## rhombohedral ScAg6F12 [R-3, rhombohedral]
r2SCAN results
states at the Fermi level: 0.35 per eV per atom

## monoclinic Al3Mo2Y4C3 [C2/c, monoclinic]
r2SCAN results
states at the Fermi level: 0.46 per eV per atom

## orthorhombic Mo2LaB6 [Immm, orthorhombic]
r2SCAN results
states at the Fermi level: 0.33 per eV per atom

## monoclinic NiYTe2 [P2/m, monoclinic]
r2SCAN+rVV10 results
states at the Fermi level: 0.42 per eV per atom

## HfNbMo [Amm2]
r2SCAN results
states at the Fermi level: 0.90 per eV per atom

## hexagonal AlW2B [P63/mmc, hexagonal]
r2SCAN results
states at the Fermi level: 0.52 per eV per atom

## NbCu2Zn [P4/mmm]
r2SCAN results
states at the Fermi level: 0.60 per eV per atom

## spinel Cr2CuTe4
r2SCAN+rVV10 results
states at the Fermi level: 0.33 per eV per atom

## monoclinic Ti5CsSe8 [C2/m, monoclinic]
r2SCAN results
states at the Fermi level: 0.40 per eV per atom

## tetragonal Al5PdTi [P4/mmm, tetragonal]
r2SCAN results
states at the Fermi level: 0.43 per eV per atom

## Sr3Cu2Si4 [C2/m]
r2SCAN results
states at the Fermi level: 0.41 per eV per atom

## orthorhombic GaCo2Y2 [Immm, orthorhombic]
r2SCAN results
states at the Fermi level: 0.35 per eV per atom

## cubic PdEuSi [P213, cubic]
r2SCAN results
states at the Fermi level: 0.48 per eV per atom

## orthorhombic Zn2PtLaSi [Imm2, orthorhombic]
r2SCAN results
states at the Fermi level: 0.47 per eV per atom

## La2Zn3Ga [Fmmm]
r2SCAN results
states at the Fermi level: 0.67 per eV per atom

## Sr3Ca2Au [Immm]
r2SCAN results
states at the Fermi level: 0.78 per eV per atom